Task: estimate the DFT-r2SCAN result for an O atom (bonded to 1 In and 2 Zn; 2.84 Å from the defect) at interstitial H (charge +1; as a hydroxyl; nearest metals Ga at 2.4 Å, Zn at 2.6 Å, In at 2.7 Å, Ga at 3.2 Å and Zn at 3.3 Å) in low-density a-InGaZnO4 model with ρ = 4.75 g·cm⁻³ (remark: such values missed their lab check; a learned potential made the glass; includes a lasting rearrangement of the glass).
Answer: quadrupole coupling C_Q of ¹⁷O 4.13 MHz and field-gradient asymmetry η 0.69

Task: estimate the RPBE on r²SCAN geometries result for Na at an Nb site in a-Ni60Nb40 (average over sites) (remark: not checked against measurements; a learned potential made the glass; only 2 sites gave a value).
Answer: substitution energy (against bulk Na and bulk Nb) 2.16 eV

Task: estimate the DFT-r2SCAN result for a Zn atom (bonded to 4 O; 3.40 Å from the defect) at an O vacancy with one H 2.2 Å away (charge -1; as H on metal; the missing O was bonded to 1 In and 3 Zn; the metals nearest to the vacant site are Zn at 1.6 Å, In at 1.9 Å, Zn at 2.1 Å, Zn at 2.2 Å and Zn at 3.2 Å) in a-InZnO (In:Zn = 1:3) (remark: such values missed their lab check; a learned potential made the glass; the structure isn't a minimum in HSE06; it may ionize in a larger cell; metals trap two of the electrons, and in HSE06 such forms are almost never as stable as charge +1).
Answer: quadrupole coupling C_Q of ⁶⁷Zn 14.5 MHz and field-gradient asymmetry η 0.83

Q: What does LC-ωPBE-D3(BJ)/SMD//B3LYP-D4 give for the aqueous-phase reaction of H3PO4 with the cyclic silicon nitride cluster SiF2NH(SiH2NH) that breaks the Si–N bond of SiF2-NH (plus 3 explicit H2O, etchant conc. 1 M, proceeding associatively) (remark: this method missed its lab check; no saddle was found, so a constrained structure stands in for it)?
A: The Gibbs energy of the first transition state relative to the separated reactants (Si-O forms, 25 °C) is 32.2 kJ/mol.

Q: What does PBEsol on HSE06 geometries give for a Fe_Ge center in rutile germanium oxide (charge -1, spin 5/2, about D2h symmetry, nucleus: Ge with 6 O at 1.83 to 1.92 Å, 3.44 Å from the atom with the most spin, mean of 4 alike)?
A: The quadrupole coupling eQVzz/h of ⁷³Ge is 25.0 MHz and the net spin on the atom (in its Voronoi cell) is 0.004 electrons.

Q: What does DFT-HSE06 give for a C dangling bond (backed by three Si) with N in place of the C near the interface of SiO2 on the polar faces of 4H-SiC (0.9 Å into the 4H-SiC from interface 2, the C face, (000-1), of 4H-SiC against SiO2) (remark: one site in one model; not checked against measurements)?
A: The passivation reaction energy (negative if exothermic) exchanging atoms with N2 molecules and graphite (Fermi level at mid-gap of 4H-SiC) is -3.20 eV.

Task: estimate the dielectric-dependent r²SCAN hybrid on r²SCAN geometries result for Pb_Si at the 90° Shockley partial in cubic silicon (Si) in #227 (Burgers vector 1/6⟨112⟩, line along ⟨110⟩, glide plane (111), core structure: glide set, with the single-period reconstruction, one defect per 15.4 Å of line) (remark: the same calculation in r2SCAN missed its lab check).
Answer: binding energy to the dislocation (positive if they attract, charge 0) 0.61 eV

Q: What does HISS give for Mg on Ga's site next to interstitial H in zinc-blende GaAs in F-43m (net spin 1 μB at charge -1 and 0 μB at charge -2, in a metastable form at charge -1) (remark: one charge is never the lowest (negative U); the pair isn't bound at some charges; such values missed their lab check)?
A: The effective phonon energy (charge -1, along the -1/-2 configuration coordinate) is 12 meV, the relaxation energy (charge -2, from the geometry of charge -1) is 0.37 eV, the Huang Rhys factor (charge -2, from the geometry of charge -1) is 23, the effective phonon energy (charge -2, along the -1/-2 configuration coordinate) is 15 meV and the emission width at 0 K (electron capture at charge -1) is 0.19 eV.